Q: What does r2SCAN give for PbSi5Ge6 (space group Cm) (remark: doubtful: the gap is so narrow that the bands may be inverted)?
A: The hole mass (harmonic mean over directions) is 0.111 m_e.

Q: What does SCAN give for cubic K$_3$Sr (space group No. 221)?
A: The volume is 69.7 Å³ per atom.

As measured, CoPt (P4/mmm) has a formation enthalpy of -26.8 kJ/mol (ordered).
Q: What does PBEsol give for Bh CoPt (space group No. 187)?
A: The formation energy is -0.02 eV per atom.

Task: estimate the GLLB-SC result for vacancy-ordered double perovskite cesium chloroplatinate (space group No. 225) (under biaxial strain of +1.5% in the (001) plane) (remark: doubtful).
Answer: hole mass (harmonic mean over directions) 4.326 m_e